- rhombohedral RhSiSb (R-3m): r2SCAN+rVV10 net magnetic moment 0.00 μB/atom
- triclinic Cu3Ag2O6 (P-1): r2SCAN+DMFT at 600 K, paramagnetic mass enhancement by DMFT 1.16, electronic heat capacity coefficient γ by DMFT, per formula unit 11.1 mJ/(mol K²), largest instantaneous local moment along one axis by DMFT 0.84 μB, paramagnet's largest lasting local moment along one axis by DMFT 0.10 μB, paramagnet's gap by DMFT 0.0 eV
- monoclinic PtPdMn (Pm): DFT (r2SCAN) net magnetic moment 0.00 μB/atom
- trigonal Ga3Co2 (P-3m1): r2SCAN+DMFT at 600 K with a fixed double counting, paramagnetic paramagnet's gap by DMFT 0.0 eV, mass enhancement by DMFT 1.41, largest instantaneous local moment along one axis by DMFT 1.39 μB, paramagnet's largest lasting local moment along one axis by DMFT 0.21 μB
- orthorhombic VHfAlO6 (P2_12_12_1): DFT (r2SCAN) net magnetic moment 0.00 μB/atom
- hexagonal Rh2GaFe3O9 (P6_3/mcm): r2SCAN+U gain of the lowest order found, collinear or not, over the try's own 20.9 meV per magnetic atom, gain of a non-collinear order with the crystal held 23.9 meV per magnetic atom, angle between the nearest spins that lie on no one line 120 °, gain of a non-collinear order over the lowest collinear one 20.9 meV per magnetic atom, gain of a non-coplanar order over the lowest flat or collinear one 0.0 meV per magnetic atom, lead of the lowest order, collinear or not, over parallel spins 297 meV per magnetic atom
- rhombohedral Co3Fe3Si2 (R3m): r2SCAN+DMFT at 600 K with a fixed double counting magnetic ions' share of the states at the poorer edge of the gap by DMFT, taken as 0 if there is no gap or a wide band sets it 0.00 %, mean lasting moment of the Fe atoms by DMFT 1.85 μB
- orthorhombic Y3BaSi2 (Pbcm): DFT (r2SCAN) volume 30.2 Å³/atom
- monoclinic NbMg2N3 (P2_1/c): DFT (r2SCAN) net magnetic moment 0.00 μB/atom
- hexagonal CuCo4Y (P-6m2): DFT (r2SCAN) density 7.81 g/cm³, energy above competing phases 73 meV/atom, cohesive energy 4.53 eV/atom, states at Fermi level 0.81 per eV per atom
- trigonal PoTe2 (P-3m1): r2SCAN+D4 (remark: without spin-orbit coupling) calculated band gap 0.61 eV
- PbGeO4 (P2/c): DFT (r2SCAN) density 8.42 g/cm³, energy above competing phases 45 meV/atom, cohesive energy 4.37 eV/atom
- Ga5Si (P-1): DFT (r2SCAN) formation energy 0.04 eV/atom
- HfSi2O6 (C2/c): DFT (r2SCAN) density 4.82 g/cm³, energy above competing phases 50 meV/atom, cohesive energy 6.90 eV/atom
- triclinic InCu2LaO5 (P1): DFT (r2SCAN) volume 13.5 Å³/atom
- Pt2CuGa (I4/mmm): r2SCAN, harmonic lowest optical phonon at Γ (negative if imaginary) by r2SCAN 87 cm⁻¹, highest phonon at Γ without the LO shift by r2SCAN 210 cm⁻¹, lowest phonon among the waves that double the cell (negative if imaginary) by r2SCAN -4 cm⁻¹, top of the phonon spectrum by r2SCAN 223 cm⁻¹